{"formula": "InAlO3", "sg": "Cm, #8", "xc": "DFT (PBEsol)", "shortest bond length from Al to its first coordination sphere [Å]": 1.773, "maximum first-shell Al–neighbour separation r_max [Å]": 2.031}
{"formula": "In3Al3As2Sb4", "sg": "Cm, #8", "xc": "DFT (PBE)", "shortest bond length from Al to its first coordination sphere [Å]": 2.585, "maximum first-shell Al–neighbour separation r_max [Å]": 2.784}
{"formula": "Al3B5As8", "sg": "Cm, #8", "xc": "r2SCAN meta-GGA", "shortest bond length from Al to its first coordination sphere [Å]": 2.165, "maximum first-shell Al–neighbour separation r_max [Å]": 2.481}
{"formula": "CoNiCuAl3", "sg": "Pm", "xc": "DFT (PBEsol)", "shortest bond length from Al to its first coordination sphere [Å]": 2.444, "maximum first-shell Al–neighbour separation r_max [Å]": 3.068}
{"formula": "In3Ga2Al3P8", "sg": "Cm, #8", "xc": "r2SCAN meta-GGA", "shortest bond length from Al to its first coordination sphere [Å]": 2.351, "maximum first-shell Al–neighbour separation r_max [Å]": 2.421}
{"formula": "Zn4AlVO8", "sg": "P2/m, #10", "xc": "DFT (PBE)", "shortest bond length from Al to its first coordination sphere [Å]": 1.919, "maximum first-shell Al–neighbour separation r_max [Å]": 1.960}
{"formula": "Sc4AlN5", "sg": "C2/m, #12", "xc": "DFT (PBE)", "shortest bond length from Al to its first coordination sphere [Å]": 2.150, "maximum first-shell Al–neighbour separation r_max [Å]": 2.180}
{"formula": "α-CaAlF5", "xc": "DFT (PBE)", "shortest bond length from Al to its first coordination sphere [Å]": 1.779, "maximum first-shell Al–neighbour separation r_max [Å]": 1.897}
{"formula": "Cr2AlAs", "sg": "P21", "xc": "DFT (PBEsol)", "shortest bond length from Al to its first coordination sphere [Å]": 2.459, "maximum first-shell Al–neighbour separation r_max [Å]": 3.034}
{"formula": "GaAl2N3", "sg": "Cm, #8", "xc": "DFT (PBEsol)", "shortest bond length from Al to its first coordination sphere [Å]": 1.889, "maximum first-shell Al–neighbour separation r_max [Å]": 1.908}
{"formula": "Al13Os4", "sg": "C2/m, #12", "xc": "DFT (PBE)", "shortest bond length from Al to its first coordination sphere [Å]": 2.480, "maximum first-shell Al–neighbour separation r_max [Å]": 3.345}
{"formula": "SrCaAl4Si4", "sg": "P2/m, #10", "xc": "DFT (PBE)", "shortest bond length from Al to its first coordination sphere [Å]": 2.508, "maximum first-shell Al–neighbour separation r_max [Å]": 2.603}